Within DFT (PBEsol), an isolated Sr impurity in Ti2TaC3 (space group #62) is found to have a solution energy of Sr on the Ti site of 5.03 eV, a ΔH_sol(Sr on Ti site) at saturation of 5.15 eV and a volume change per Sr atom substituting for Ti of 12.2 Å3.